DFT results

According to r2SCAN+rVV10//rev-vdW-DF2, adsorbed F atom on Ir(111) (remark: the same calculation in rev-vdW-DF2 missed its lab check on binding energies) has a ΔG_ads (harmonic approximation, 200 °C, 10 Pa) of -2.52 eV, a ΔG_ads (harmonic approximation, 300 °C, 10 Pa) of -2.32 eV and a ΔG_ads (harmonic approximation, 400 °C, 10 Pa) of -2.12 eV.
At the optB88-vdW//rev-vdW-DF2 level, CH3C(CH3)O(ads) on the mixed Si–Ti termination of C54-TiSi2(131) (unit cell edges a < b < c) (remark: the same calculation in rev-vdW-DF2 missed its lab check on binding energies) shows a ΔG_ads (harmonic approximation, 200 °C, 10 Pa) of -0.67 eV, a ΔG_ads (harmonic approximation, 300 °C, 10 Pa) of -0.38 eV and a ΔG_ads (harmonic approximation, 400 °C, 10 Pa) of -0.10 eV.
According to r2SCAN+rVV10//rev-vdW-DF2, C2H6_ads on platinum (111) (remark: the same calculation in rev-vdW-DF2 missed its lab check on binding energies) has a ΔG_ads (harmonic approximation, 200 °C, 10 Pa) of 0.57 eV, a ΔG_ads (harmonic approximation, 300 °C, 10 Pa) of 0.76 eV and a ΔG_ads (harmonic approximation, 400 °C, 10 Pa) of 0.95 eV.
At the optB88-vdW//rev-vdW-DF2 level, Al(iPr-amd)(C2H5)2 adsorbed on Al-terminated θ-CuAl2(001) (iPr-amd: N,N'-diisopropylacetamidinate) (remark: the same calculation in rev-vdW-DF2 missed its lab check on binding energies) shows a ΔG_ads (harmonic approximation, 200 °C, 10 Pa) of 0.58 eV, a ΔG_ads (harmonic approximation, 300 °C, 10 Pa) of 0.95 eV and a ΔG_ads (harmonic approximation, 400 °C, 10 Pa) of 1.32 eV.